Computed values

We ran B2GP-PLYP-D3(BJ)//ωB97X-D3(BJ) on gaseous GaH2(NEtMe) (name: (ethylmethylamido)dihydridogallium) (remark: not checked against measurements; the ion is at best metastable) and found that its adiabatic EA is -0.09 eV and its anion vertical detachment energy is 0.68 eV. When gaseous AlMe(OH2) (name: aqua(methyl)aluminium) is calculated with r2SCAN-D4//ωB97X-D3(BJ) (remark: not checked against measurements; more diffuse functions might bind the anion more; the ion is at best metastable; a dipole-bound anion wouldn't show in this basis), the EA (adiabatic, anion made up of loosely associated fragments) is 0.18 eV. We ran B2GP-PLYP-D3(BJ)//ωB97X-D3(BJ) on gaseous SiFClBr2 (name: dibromochlorofluorosilane) (remark: not checked against measurements) and found that its adiabatic EA is 0.96 eV and its anion vertical detachment energy is 2.81 eV. We ran r2SCAN-D4//ωB97X-D3(BJ) on gaseous MnCl(CO)2 (name: dicarbonylchloromanganese) (remark: not checked against measurements; a ground state's spin is unsure) and found that its adiabatic EA is 2.06 eV and its anion vertical detachment energy is 2.45 eV. We ran CCSD(T)//ωB97X-D3(BJ) on gaseous C2F4 (name: tetrafluoroethylene) (remark: the ion is at best metastable) and found that its adiabatic EA is -0.09 eV. We ran ωB97M-V//ωB97X-D3(BJ) on gaseous SnCl2(O2CH) (name: dichloro(formato)tin) (remark: not checked against measurements) and found that its electron affinity (adiabatic, anion rearranged) is 3.97 eV. We ran PBE0-D3(BJ)//ωB97X-D3(BJ) on gaseous SiHF2Br (name: bromodifluorosilane) (remark: not checked against measurements) and found that its adiabatic EA is 0.25 eV and its anion vertical detachment energy is 2.57 eV. We ran ωB97M-V//ωB97X-D3(BJ) on gaseous Cu(acac)(NH3) (name: (acetylacetonato)(ammine)copper) (remark: not checked against measurements; the ion is at best metastable; a dipole-bound anion wouldn't show in this basis) and found that its EA (adiabatic, anion made up of loosely associated fragments) is -0.59 eV. When gaseous MoO (name: molybdenum monoxide) is calculated with CCSD(T)//ωB97X-D3(BJ) (remark: not checked against measurements; a ground state's spin is unsure), the adiabatic EA is 1.24 eV and the anion vertical detachment energy is 1.23 eV. When gaseous ZnH(OH) (name: hydrido(hydroxo)zinc) is calculated with B2GP-PLYP-D3(BJ)//ωB97X-D3(BJ) (remark: not checked against measurements; the ion is at best metastable), the adiabatic EA is -0.21 eV and the anion vertical detachment energy is 0.50 eV. We ran r2SCAN-D4//ωB97X-D3(BJ) on gaseous AlMe3 (name: trimethylaluminium (TMA)) (remark: not checked against measurements; the ion is at best metastable) and found that its adiabatic EA is 0.06 eV and its anion vertical detachment energy is 0.73 eV. We ran B2GP-PLYP-D3(BJ)//ωB97X-D3(BJ) on gaseous TaH2Cl (name: chlorodihydridotantalum) (remark: not checked against measurements; a ground state's spin is unsure) and found that its adiabatic EA is 0.95 eV and its anion vertical detachment energy is 1.22 eV. We ran CCSD(T)//ωB97X-D3(BJ) on gaseous CH2FCl (name: chlorofluoromethane) (remark: not checked against measurements) and found that its EA (adiabatic, anion made up of loosely associated fragments) is 0.31 eV. When gaseous SiCpH3 (name: (cyclopentadienyl)silane) is calculated with PBE0-D3(BJ)//ωB97X-D3(BJ) (remark: not checked against measurements; the ion is at best metastable), the adiabatic EA is -0.44 eV and the anion vertical detachment energy is 1.54 eV. When gaseous SiF4(NMe3) (name: tetrafluoro(trimethylamine)silicon) is calculated with r2SCAN-D4//ωB97X-D3(BJ) (remark: not checked against measurements; the ion is at best metastable; a dipole-bound anion wouldn't show in this basis), the EA (adiabatic, anion made up of loosely associated fragments) is -0.62 eV. When gaseous C7F7 (SMILES F[C](F)c1c(F)c(F)c(F)c(F)c1F) is calculated with ωB97M-V//ωB97X-D3(BJ) (remark: not checked against measurements), the adiabatic EA is 1.65 eV. When gaseous SnCl2(acac) (name: (acetylacetonato)dichlorotin) is calculated with ωB97M-V//ωB97X-D3(BJ) (remark: not checked against measurements), the adiabatic EA is 3.42 eV. When gaseous Si(CH2Ph)F2 (name: (benzyl)difluorosilicon) is calculated with ωB97M-V//ωB97X-D3(BJ) (remark: not checked against measurements), the adiabatic EA is 2.04 eV. When gaseous SeH(SiMe3) (name: hydrido(trimethylsilyl)selenium) is calculated with PBE0-D3(BJ)//ωB97X-D3(BJ) (remark: not checked against measurements; the ion is at best metastable), the EA (adiabatic, anion made up of loosely associated fragments) is -0.50 eV and the anion vertical detachment energy (anion consists of loosely bound fragments) is 1.68 eV. When gaseous Ga(allyl) (name: (allyl)gallium) is calculated with ωB97M-V//ωB97X-D3(BJ) (remark: not checked against measurements; more diffuse functions might bind the anion more; the ion is at best metastable), the electron affinity (adiabatic, anion rearranged) is -0.06 eV and the vertical photodetachment energy of the anion in its rearranged form is 0.06 eV. We ran r2SCAN-D4//ωB97X-D3(BJ) on gaseous ZrClI (name: chloroiodozirconium) (remark: not checked against measurements; a ground state's spin is unsure) and found that its adiabatic EA is 1.42 eV. When gaseous Si(tBu)F (name: (tert-butyl)fluorosilicon) is calculated with ωB97M-V//ωB97X-D3(BJ) (remark: not checked against measurements), the adiabatic EA is 0.46 eV. When gaseous SiH3 (name: silyl radical) is calculated with r2SCAN-D4//ωB97X-D3(BJ) (remark: this method's mean absolute error is over its lab check's limit), the adiabatic EA is 1.27 eV. We ran CCSD(T)//ωB97X-D3(BJ) on gaseous SnMe3(SiH3) (name: trimethyl(silyl)tin) (remark: not checked against measurements; the ion is at best metastable) and found that its adiabatic EA is -0.27 eV and its anion vertical detachment energy is 0.94 eV. When gaseous CH3Cl (name: chloromethane) is calculated with ωB97M-V//ωB97X-D3(BJ) (remark: not checked against measurements), the EA (adiabatic, anion made up of loosely associated fragments) is 0.16 eV and the anion vertical detachment energy (anion consists of loosely bound fragments) is 3.77 eV. When gaseous CrMe (name: methylchromium) is calculated with CCSD(T)//ωB97X-D3(BJ) (remark: not checked against measurements; spin-contaminated), the adiabatic EA is 0.58 eV and the anion vertical detachment energy is 0.58 eV. We ran B2GP-PLYP-D3(BJ)//ωB97X-D3(BJ) on gaseous Mg(EtCp)2 (name: bis(ethylcyclopentadienyl)magnesium) (remark: not checked against measurements; the ion is at best metastable) and found that its adiabatic EA is -0.29 eV and its anion vertical detachment energy is 0.88 eV. When gaseous Mo(Me-amd)2 (name: bis(N,N'-dimethylacetamidinato)molybdenum) is calculated with ωB97M-V//ωB97X-D3(BJ) (remark: not checked against measurements; the ion is at best metastable), the electron affinity (adiabatic, anion rearranged) is -0.81 eV and the vertical photodetachment energy of the anion in its rearranged form is 1.19 eV. We ran ωB97M-V//ωB97X-D3(BJ) on gaseous SiMe2(OAc) (name: (acetato)dimethylsilicon) (remark: not checked against measurements) and found that its electron affinity (adiabatic, anion rearranged) is 1.29 eV. We ran B2GP-PLYP-D3(BJ)//ωB97X-D3(BJ) on gaseous ZrCpCl2 (name: dichloro(cyclopentadienyl)zirconium) (remark: not checked against measurements; a ground state's spin is unsure) and found that its adiabatic EA is 0.85 eV and its anion vertical detachment energy is 1.09 eV. When gaseous TeF (name: tellurium monofluoride) is calculated with r2SCAN-D4//ωB97X-D3(BJ) (remark: this method's mean absolute error is over its lab check's limit), the adiabatic EA is 2.07 eV. When gaseous ZnMe2(NCMe) (name: (acetonitrile)dimethylzinc) is calculated with B2GP-PLYP-D3(BJ)//ωB97X-D3(BJ) (remark: not checked against measurements; the ion is at best metastable; a dipole-bound anion wouldn't show in this basis), the adiabatic EA is -0.19 eV.